Computed values

trigonal AgC2N3 in P3121, +2.25% [0001]/[11-20] shear strain / GGA-PBEsol / strain energy 0.049 meV atom⁻¹ / τ 0.031 GPa
AlBP2 in Pmn21, +2.25% uniaxial deformation along [100] / r²SCAN / strain energy 4.937 meV atom⁻¹ / uniaxial tensile stress (negative in compression) 4.452 GPa
MgCN2 in R-3m, +2% biaxial strain in (11-20), no Poisson relaxation / PET-MAD-S 1.6 (machine-learned potential) / strain energy 8.192 meV atom⁻¹ / ⟨σ∥⟩ (tension positive) 5.739 GPa
CsSbCl6 in R-3, +2.4% biaxial strain in (0001), no Poisson relaxation / WC / strain energy -0.606 meV atom⁻¹ / ⟨σ∥⟩ (tension positive) 0.168 GPa